Calculated properties

monoclinic SrMn3O(PO4)3 [P2_1/m] | r²SCAN+U | electron occupation of the 3d subshell per manganese atom: 4.9 | centre of gravity of the occupied Mn 3d states with respect to the top of the valence band: -3.63 eV | electron occupation of the 3p subshell per phosphorus atom: 1.0 | centre of gravity of the occupied P 3p states with respect to the top of the valence band: -5.74 eV | electron occupation of the 2p subshell per oxygen atom: 5.1 | centre of gravity of the occupied O 2p states with respect to the top of the valence band: -3.52 eV
tetragonal Ni4AuZn5 [P4/mmm] | r²SCAN | mean atomic volume: 12.4 Å3/atom
monoclinic (I2)(AsF6) [C2/m] | r²SCAN+rVV10 shifted to the HSE06 gap | refractive index in the long-wavelength limit: 2.00 | optical dielectric constant: 4.01 | refractive index at a wavelength of 589 nm: 2.38 | optical birefringence (λ → ∞): 0.716 | birefringence at 589 nm: 1.454 | threshold energy for direct absorption of 1 per micrometer: 1.62 eV
CuCrO2 [P63/mmc] | r²SCAN+U | average net Bader charge per Cu atom: 0.60 e | average net Bader charge per Cr atom: 1.85 e | average net Bader charge per O atom: -1.22 e
LaNiCuIn5 [Imm2] | r²SCAN | E_form: -0.34 eV per atom
tetragonal Nb4CoSi [P4/mcc] | r²SCAN | Co–Co nearest-neighbor distance: 2.50 Å | Si–Si nearest-neighbor distance: 2.50 Å | NN Nb–Co separation: 2.58 Å
tetragonal Sc2Rh4GaAl [P4/mmm] | r²SCAN | NN Rh–Al separation: 2.67 Å | NN Sc–Rh separation: 2.67 Å | NN Rh–Ga separation: 2.68 Å
Na2Mg3Cl8 [R-3m] | r²SCAN | conduction-band effective mass parallel to the ab plane: 0.40 m0 | effective electron mass in the c direction: 0.42 m0